First-principles data

B3PW91 run on Mg4Ac4Ge4IBr3 in Pm (remark: doubtful: it includes the strain energy of another functional's geometry) finished: mixing energy relative to MgAcGeBr and MgAcGeI in the R-3m structure = 0.437 meV atom⁻¹